| Compound | System | Method | Remark | Energy required to form the defect in charge state 0 [eV] |
|---|---|---|---|---|
| N_O in low-density a-InGaZnO4 (5.24 g/cm³) | at an O site originally bonded to Ga at 1.82 Å, Ga at 1.89 Å, Zn at 2.03 Å, Fermi level at the conduction band minimum, against ½N2 and ½O2 | r2SCAN | a learned potential made the glass; not checked against measurements, and a related check on crystals missed; a single hole may be bound too weakly; one site in one model | 4.55 |